{"compound": "Ta4Mo(0001) slab", "space_group": "R-3m", "system": "film thickness 14.1 Å", "method": "DFT (PBEsol)", "surface energy [J/m²]": 3.51}
{"compound": "Ba2HgO2Br2(010) slab", "space_group": "C2/m", "system": "film thickness 4.2 Å", "method": "DFT (PBEsol)", "surface energy [J/m²]": 0.37}